## monoclinic Fe5Co3B8 (iron cobalt boride) (No. 8)
GGA-PBEsol results
volume: 8 Å³/atom